Calculated properties

optPBE-vdW run on Ga₆NP₄As in No. 156 finished: ΔEf = -0.29 eV atom⁻¹
PBEsol run on titanium carbide in No. 187 finished: ΔEf = -0.22 eV atom⁻¹; vs experimental value: TiC (Fm-3m): formation enthalpy = -184.1 kJ/mol, or -0.954 eV/atom (298.15 K, oxygen bomb calorimetry)